First-principles data

formula	system	theory	remark	isotropic ²⁷Al hyperfine coupling a [MHz]	axial ²⁷Al hyperfine coupling b (A∥ = a + 2b) [MHz]
α-Al2O3	Mg at the Al position complexed with Y at the Al position (Mg_Al–Y_Al), charge 0, spin 1/2, about C1 symmetry, nucleus: Al with 6 O at 1.80 to 1.99 Å, 1.97 Å from the atom with the most spin	r2SCAN on HSE06 geometries	the isotropic part lacks core polarization	-13.7	-0.50